HSE06@PBE run on Cd4Se2STe [P1], P1 order with 60% unlike pairs finished: theoretical band gap = 1.20 eV